Task: estimate the HSE06 on r2SCAN geometries result for an O atom (bonded to 2 In, 1 Ga and 1 Zn; 3.30 Å from the defect) at an O vacancy (charge +2; the missing O was bonded to 1 In and 2 Ga; nearest metals In at 2.0 Å, Ga at 2.7 Å, Ga at 3.0 Å, Ga at 3.2 Å and Ga at 3.7 Å) in low-density amorphous structure of InGaZnO<sub>4</sub> at 4.75 grams per cubic centimetre (remark: such values missed their lab check; a learned potential made the glass; includes a lasting rearrangement of the glass).
Answer: ¹⁷O quadrupolar coupling constant C_Q 2.75 MHz

Q: What does r²SCAN give for an O atom (bonded to 1 In and 3 Ga; to 3 Ga without the defect; 2.65 Å from the defect) at an O vacancy (charge 0; the missing O was bonded to 2 In and 1 Ga; nearest metals In at 1.6 Å, Ga at 1.9 Å, In at 2.0 Å, Ga at 3.2 Å and Ga at 3.2 Å) in amorphous In-Ga-Zn-O (In:Ga:Zn = 1:3:2) (remark: such values missed their lab check; a learned potential made the glass)?
A: The ¹⁷O quadrupolar coupling constant C_Q is 3.92 MHz and the asymmetry parameter η of the electric field gradient tensor is 0.50.

Task: estimate the HSE06 on r2SCAN geometries result for an O atom (bonded to 3 In and 1 Zn; 3.87 Å from the defect) at interstitial H (charge +1; as a hydroxyl; nearest metals In at 2.6 Å, In at 2.6 Å, Zn at 2.7 Å, Zn at 2.8 Å and Zn at 3.0 Å) in a-InZnO (In:Zn = 2:1) (remark: such values missed their lab check; a learned potential made the glass; includes a lasting rearrangement of the glass; the sign means little, as η is near 1).
Answer: ¹⁷O quadrupolar coupling constant C_Q -3.31 MHz

Q: What does LAK on r2SCAN geometries give for an O atom (bonded to 3 In and 1 Zn at 2.08 to 2.35 Å) in amorphous In-Ga-Zn oxide (In:Ga:Zn = 5:1:6) (defect-free, quenched sample 1) (remark: such values missed their lab check; a learned potential made the glass)?
A: The ¹⁷O quadrupolar coupling constant C_Q is 3.17 MHz.

Task: estimate the HSE06 on r2SCAN geometries result for an O atom (bonded to 4 In at 2.07 to 2.54 Å) in amorphous In-Ga-Zn oxide (In:Ga:Zn = 3:1:2) (defect-free, quenched sample 2) (remark: such values missed their lab check; a learned potential made the glass).
Answer: ¹⁷O quadrupolar coupling constant C_Q 3.38 MHz

Task: estimate the HSE06 on r2SCAN geometries result for an O atom (bonded to 2 In and 1 Ga at 1.84 to 2.20 Å) in amorphous In-Ga-Zn-O (In:Ga:Zn = 1:3:6) (defect-free, melt-quenched sample 3) (remark: such values missed their lab check; a learned potential made the glass).
Answer: ¹⁷O quadrupolar coupling constant C_Q 5.70 MHz

Q: What does HSE06 on r2SCAN geometries give for an O atom (bonded to 1 In and 3 Zn; 2.19 Å from the defect) at an O vacancy (charge 0; the missing O was bonded to 2 In and 2 Zn; nearest metals Zn at 1.7 Å, In at 2.2 Å, In at 2.6 Å, Zn at 3.0 Å and Ga at 3.1 Å) in amorphous In-Ga-Zn-O (In:Ga:Zn = 1:1:2) (remark: such values missed their lab check; a learned potential made the glass; the sign means little, as η is near 1)?
A: The ¹⁷O quadrupolar coupling constant C_Q is -3.21 MHz.

Task: estimate the LAK on r2SCAN geometries result for an O atom (bonded to 3 Ga at 1.83 to 1.88 Å) in amorphous In-Ga-Zn-O (In:Ga:Zn = 1:2:1) (defect-free, melt-quenched sample 1) (remark: such values missed their lab check; a learned potential made the glass).
Answer: ¹⁷O quadrupolar coupling constant C_Q 4.99 MHz

Task: estimate the LAK on r2SCAN geometries result for an O atom (bonded to 3 In and 1 Zn; 2.79 Å from the defect) at an O vacancy holding one H (charge +1; as H on metal; the missing O was bonded to 3 In and 1 Zn; nearest metals In at 2.1 Å, In at 2.2 Å, Zn at 2.4 Å, In at 2.8 Å and In at 3.4 Å) in amorphous In-Ga-Zn-O (In:Ga:Zn = 10:1:1) (remark: such values missed their lab check; a learned potential made the glass).
Answer: ¹⁷O quadrupolar coupling constant C_Q 3.90 MHz

Q: What does LAK on r2SCAN geometries give for an O atom (bonded to 2 Ga and 1 Zn at 1.81 to 1.99 Å) (the highest in coupling of 3 such) in a-GaZnO (Ga:Zn = 2:1) (defect-free, melt-quenched sample 1) (remark: such values missed their lab check; a learned potential made the glass)?
A: The ¹⁷O quadrupolar coupling constant C_Q is 5.06 MHz.

Task: estimate the LAK on r2SCAN geometries result for an O atom (bonded to 2 In, 1 Ga and 1 Zn; 3.53 Å from the defect) at an O vacancy (charge 0; the missing O was bonded to 3 In; nearest metals In at 1.7 Å, In at 2.0 Å, In at 2.6 Å, Zn at 3.3 Å and In at 3.6 Å) in amorphous In-Ga-Zn-O (In:Ga:Zn = 3:1:1) (remark: such values missed their lab check; a learned potential made the glass).
Answer: ¹⁷O quadrupolar coupling constant C_Q 2.68 MHz

Q: What does HSE06 on r2SCAN geometries give for an O atom (of a hydroxyl; neighbours Zn at 2.12 Å (which has 5 O), Zn at 2.14 Å (4 O), In at 2.25 Å (5 O); H at 0.972 Å; 0.97 Å from the defect) at an O vacancy holding two H (charge +2; as one H on metal and a hydroxyl; the missing O was bonded to 1 In and 3 Zn; nearest metals Zn at 2.0 Å, Zn at 2.3 Å, Zn at 2.4 Å, In at 2.4 Å and Zn at 3.2 Å) in amorphous In-Zn oxide (In:Zn = 1:3) (remark: such values missed their lab check; a learned potential made the glass)?
A: The ¹⁷O quadrupolar coupling constant C_Q is -5.50 MHz and the asymmetry parameter η of the electric field gradient tensor is 0.82.

Task: estimate the HSE06 on r2SCAN geometries result for an O atom (bonded to 2 In and 1 Ga; 2.73 Å from the defect) at interstitial H (charge +1; as a hydroxyl; nearest metals Ga at 2.4 Å, In at 2.5 Å, Zn at 2.6 Å, In at 2.6 Å and Zn at 3.0 Å) in amorphous In-Ga-Zn-O (In:Ga:Zn = 2:1:1) (remark: such values missed their lab check; a learned potential made the glass).
Answer: ¹⁷O quadrupolar coupling constant C_Q 4.39 MHz